Computed values

| Formula | Space group | Method | Remark | Magnetization M [μB/atom] |
|---|---|---|---|---|
| tetragonal Ti$_4$GeO$_{10}$ | #88 | r2SCAN meta-GGA | - | 0.00 |
| tetragonal BeB$_2$O$_4$ | #82 | HSE06 hybrid DFT | - | 0.00 |
| monoclinic GaAg$_7$Pt$_{10}$B$_2$ | #8 | r2SCAN meta-GGA | - | 0.00 |
| hexagonal CuCa$_3$Ba$_3$Sb$_2$ | #189 | r2SCAN meta-GGA | - | 0.00 |
| monoclinic Nb$_5$Sn$_3$O$_{15}$ | #8 | r2SCAN meta-GGA | - | 0.00 |
| CsCu7 | P-3m1 | r2SCAN+rVV10 | - | 0.00 |
| InCrO3 | R-3 | r2SCAN meta-GGA | - | 0.00 |
| hexagonal W$_3$TlTe$_3$ | #176 | r2SCAN+rVV10 | - | 0.00 |
| tetragonal W$_9$As | #129 | r2SCAN meta-GGA | - | 0.00 |
| triclinic CuY$_8$Sr$_3$F$_{32}$ | #1 | r2SCAN0 | the magnetic order is undecided | 0.02 |
| Sr4Zn2Sb2S3 | P-3m1 | r2SCAN+rVV10 | - | 0.00 |
| monoclinic W$_3$TaB$_4$ | #6 | DFT (PBEsol) | - | 0.00 |